Simulation summary

| Compound | Space group | Theory | Remark | Result |
|---|---|---|---|---|
| NiAs-type CoSb | - | r²SCAN | metallic, and in good metals electrons carry most of the heat | ratio of bulk to shear moduli (K/G) 1.50; longitudinal wave velocity 4.88 km/s; transverse elastic wave velocity v$_t$ 2.90 km/s; average sound velocity 3.21 km/s; T$_{Debye}$ 374 K; amorphous limit of the lattice thermal conductivity 0.91 W/m-K |
| C$_{13}$H$_{22}$SSi$_2$ | P-1 | HSE06 | - | calculated minimum direct band gap 2.95 eV; calculated energy gap including spin-orbit interaction 2.90 eV |
| CoRh$_6$Ga$_5$ | Immm | r²SCAN | - | minimum Rh–Ga interatomic distance 2.54 angstrom; minimum Co–Rh interatomic distance 2.61 angstrom |
| Ni$_7$Zn$_6$Ge$_2$ | Fd-3m | r²SCAN | - | CIE L* 76; a* value 4; b* (CIELAB color) 13; C* 13 |